Computed values

formula	case	functional	remark	result
a-Al2O3/β-Ga2O3(-201)	O atom (bonded to 1 H at 0.97 Å and 3 Ga at 2.04 to 2.17 Å; bonded to the added H; 0.7 Å into the β-Ga2O3 from the interface) at interstitial H (charge +1; 0.1 Å into the amorphous Al2O3 from the interface) in a stack	HSE06 ΔSCF	atoms' shifts narrowly missed their lab check; one small model of the interface; the glass has partly ordered	O 1s XPS binding-energy shift relative to the mean peak position in defect-free β-Ga2O3 2.39 eV
aqueous-phase Ga–N bond scission by HF + H3O⁺ in the GaN model cluster GaCl2(H2O)-NHGa(OH)2(H2O)	3 additional explicit water molecules, 1 M preassociated etchant, incoming ligand binds to the metal first	ωB97M-V/C-PCM//B3LYP-D4	this method missed its lab check; the metal has fewer neighbors than in many solids, so may react far more easily than its film; the metal may hold too few waters; ωB97M-V's barriers on metals are below measured ones; forms with a further bridge, which can be much lower, were left out	activation free energy at 25 °C (largest rise from the reactants or any earlier minimum) 51.6 kJ mol⁻¹; per-bond log10 TST rate (rate in s⁻¹) for 1 M preassociated etchant at T = 25 °C 3.7
non-crystalline HfO2 bearing 6.7 OH nm⁻², then with Cl in place of OH at 1.7 nm⁻²	recoil ejection of HfCl from the surface, kick along the outward normal to the entire HfCl group with the ligands it shares with neighbours, 6 Hf–O and 1 Cl–Hf surface bonds, Hf 3.57 Å beneath the top atom, cell area 1.19 nm², 0 K	r²SCAN molecular dynamics	not checked against measurements; may be off, as the trajectory didn't conserve energy well; it passes close to another atom; a learned potential made the glass; the threshold for a recoil of one of its atoms alone could be quite different	threshold energy for recoil ejection of Hf in the form of HfCl(OH)3 13.1 eV
amorphous Ga-Zn-O with Ga:Zn = 1:2	O atom (bonded to 2 Ga; to 2 Ga and 1 Zn without the defect; 2.27 Å from the defect) at an O vacancy (charge +2; the missing O was bonded to 1 Ga and 2 Zn; nearest metals Ga at 1.9 Å, Zn at 2.6 Å, Zn at 3.0 Å, Ga at 3.0 Å and Zn at 3.6 Å)	r2SCAN	such values missed their lab check; a learned potential made the glass	NQCC C_Q for ¹⁷O -6.63 MHz; electric-field-gradient (EFG) asymmetry η 0.36
amorphous In-Ga-O with In:Ga = 1:5	Ga atom (neighbours O at 1.87, 1.88, 1.89 and 2.05 Å; H at 1.74 Å; nearest metal In at 3.02 Å; 1.74 Å from the defect) at an O vacancy holding two H (charge 0; as two H on metals; the missing O was bonded to 1 In and 2 Ga; nearest metals Ga at 2.0 Å, In at 2.0 Å, Ga at 2.4 Å, Ga at 3.0 Å and Ga at 3.2 Å)	LAK ΔSCF on r²SCAN geometries	not checked against measurements; a learned potential made the glass	XPS chemical shift ΔE_b of the Ga 2p level relative to its mean in the defect-free film -0.19 eV
the gas-phase dissociative ionization e⁻ + MgCl(NEtMe) → MgCl + NEtMe⁺ (rearranged) + 2 e⁻	-	r²SCAN-D4//ωB97X-D3(BJ)	not checked against measurements	0 K thermochemical threshold energy 8.03 eV
splitting of adsorbed SiClF into adsorbed SiF and one chlorine adatom on the silicon-terminated (210) face of HfSi (axis lengths b < c < a)	-	optB88-vdW//rev-vdW-DF2	not checked against measurements	energy of reaction with all species adsorbed separately -0.16 eV
cubic diamond (C)	pair made of oxygen on a lattice site and oxygen on a lattice site, charge -1, spin 1/2, about Cs symmetry, nucleus: O with 2 C at 1.37 Å, part of the defect, 2.61 Å from the atom with the most spin	r²SCAN on HSE06 geometries	in a test radical the isotropic part was over 25% off the all-electron value	isotropic part of the ¹⁷O hyperfine tensor 6.51 MHz; anisotropic part b of the ¹⁷O hyperfine interaction (A∥ = a_iso + 2b) -5.56 MHz